At the LDA level, RbTl₂AsF₆ (space group Fm-3m) (using the Cs₂RbAsF₆ cell parameters) shows a calculated band gap of 2.18 eV.

At the HSE06+D3(BJ) level, C2H3N5O2 (space group P212121) (remark: doubtful) shows a hole mass (harmonic mean over directions) of 7.258 m_e.

At the DD-RSH-CAM level, B2S2O9 (space group C2) (at 1.5 GPa) shows a calculated band gap of 12.33 eV.

According to r2SCAN, the Ba-Ag-Zn compound BaAgZn₂ (space group R-3m) has an energy of formation of -0.21 eV per atom.

According to LDA, the potassium zirconium sulfide KZrS₂ (space group R-3m) has a volume of 21.1 Å³ per atom.

According to HSE06, the gallium indium nitride Ga₉In₃N₂ (space group P-3m1) has an energy of formation of 0.21 eV per atom.

According to AM05, cadmium metasilicate (space group P2₁/c) (uniaxially strained by +2% along [010]) (remark: doubtful) has a hole mass (harmonic mean over directions) of 2.976 m_e.

At the WC level, the hafnium tungsten oxide HfW₃O₈ (space group C222) shows a density of states within about 0.4 eV of the Fermi level of 0.297 states/eV per atom.

According to r2SCAN, Cd₇S₅SeTe (space group R3m) (remark: doubtful: the gap is so narrow that the bands may be inverted) has a hole mass (harmonic mean over directions) of 0.309 m_e.

According to SevenNet-l3i5 (machine-learned potential), In5Ga3Bi8 (space group C2/m) (remark: without LO-TO splitting) has a top optical phonon of 128 cm⁻¹.

According to PBEsol, the rubidium magnesium silver telluride RbMgAgTe₂ (space group I-4m2) (remark: doubtful) has a hole mass (harmonic mean over directions) of 0.986 m_e.

At the N12 level, BaIrAlO6 (space group P-31m) shows a net moment of 0.02 μB per atom.

At the r2SCAN level, Nb₂TaSiC₄ (space group P3m1) (P3m1 atomic arrangement with 10% mixed pairs) shows an energy of formation of -0.06 eV per atom.

At the PBEsol+DMFT level, the Ru-Co-Ni-Zn compound Ru₂Co₁₁NiZn₂ (space group I4/mmm) ((001)-plane biaxial strain: +2%) shows a largest lasting moment of a d shell in the paramagnet of 1.021 μB, a largest instantaneous moment of a d shell of 1.634 μB and a mass enhancement of the quasiparticles of 2.287.

At the HSE06 level, the sodium zinc tin selenide Na₂ZnSnSe₄ (space group I-42m) shows a mean electron mass of 0.21 electron masses.

According to r2SCAN, TiMoCSi (space group R3m) has a density of states within about 0.2 eV of the Fermi level of 0.735 states/eV per atom and a mean Fermi velocity of 3.533 10⁵ m/s.

At the r²SCAN+D3(BJ) level, In₂SeS (space group P-6m2) ((0001)-plane biaxial strain: +1%) shows a hole mass (harmonic mean over directions) of 0.251 m_e, an energy relative to the unstrained cell of 1.542 meV/atom and a mean in-plane stress, positive in tension of 0.891 GPa.

At the HSE06 level, the scandium indium carbide ScIn₃C₃ (space group P6₃/mmc) (using the ScGa₃C₃ cell parameters) shows a mean electron mass of 0.63 electron masses.

According to PET-OMat-S (machine-learned potential), an isolated sheet of MgSnSSe (+0.75% in-plane biaxial strain) (remark: without LO-TO splitting) has a top optical phonon of 411 cm⁻¹.

When NbO2 (I41/a) is measured, the density is 5.9 g/cm³ (single crystal, 293 K). According to r2SCAN, niobium dioxide (space group I4₁/amd) has a density of 5.851 g/cm³, a mean distance to the nearest neighbour of 2.007 Å, a lattice constant a of 4.014 Å, a lattice constant c of 8.802 Å and a shortest distance from Nb to another atom of 2.007 Å.

According to r2SCAN, monoclinic nickel tungstate (↑↑ spin arrangement) has a net moment of 0.33 μB per atom.

At the BEEF-vdW level, the Sc-Zr-Li compound Sc₄ZrLi₅ (space group P4/mmm) shows a density of states within about 0.2 eV of the Fermi level of 1.318 states/eV per atom.

According to LDA, Pb₄H₆Cl₁₀Si₄ (space group P-1) has a mean electron mass of 1.11 electron masses.

According to r2SCAN, VMnLi₄As₃O₁₂ (space group P1) (remark: doubtful) has a hole mass (harmonic mean over directions) of 5.965 m_e.